r2SCAN+rVV10 predicts that Hf2ZrSnS8 in P2/m has a calculated minimum direct band gap of 0.977 eV.
B3LYP gives brookite titania in Pbca (+2.25% [010]/[001] shear strain) a calculated minimum direct band gap of 4.155 eV. Experimentally, unstrained TiO2 (brookite, Pbca) has a band gap of 3.1 eV.
revTPSS predicts that Na2ZnSnSe4 in I-42m has a calculated minimum direct band gap of 1.840 eV.
DFT-PBEsol gives Ba4Zn2PNAs2 in Pm (-1.5% biaxial strain in the (001) plane, other dimensions held) a calculated minimum direct band gap of 0.303 eV.
GW (G₀W₀@r2SCAN) gives Cd3Zn3SSe5 in Cm a calculated minimum direct band gap of 2.054 eV.
DFT-r2SCAN gives ordered Ga0.75Al0.25As0.625Sb0.375 in R3m (in the Ga6Al2P5Sb3 lattice) (remark: doubtful: the gap is so narrow that the bands may be crossed or inverted) a calculated minimum direct band gap of 0.128 eV.
AM05 predicts that ZnS in P63/mmc has a calculated minimum direct band gap of 1.778 eV. Experiment gives ZnS (sphalerite, F-43m) a band gap of 3.7 eV (0 K).
GW (G₀W₀@r2SCAN) gives ordered Mg0.2Zn0.8S0.2Se0.8 in R3m (+1.5% (10-10) biaxial strain) a calculated minimum direct band gap of 2.669 eV.
B1WC predicts that Bi2Sb4Se9 in P-1 has a calculated minimum direct band gap of 0.638 eV.
DSH predicts that 1T-platinum(IV) sulfide in P-3m1 (+3% biaxial strain parallel to (10-10), zero out-of-plane strain) has a calculated minimum direct band gap of 1.573 eV.
DFT (LDA) predicts that NiPS3 in C2/m has a calculated minimum direct band gap of 0.512 eV. Experiment gives NiPS3 (C2/m) an optical gap of 1.6 eV (monoclinic).
r2SCANh predicts that Ga4PAsSb2 in I-42m has a calculated minimum direct band gap of 1.068 eV.
GW (G₀W₀@r2SCAN) predicts that Hf2SnGeO8 in Cmmm has a calculated minimum direct band gap of 4.019 eV.
DFT (LDA) gives cadmium cyanamide (CdCN2) in R-3m a calculated minimum direct band gap of 2.252 eV.
HSE06@PBE gives LiBGeO4 in I-4 (+1% biaxial strain parallel to (110), zero out-of-plane strain) a calculated minimum direct band gap of 6.869 eV.
GLLB-SC predicts that CSe2 in P42/mnm (at 1.5 GPa) has a calculated minimum direct band gap of 2.698 eV.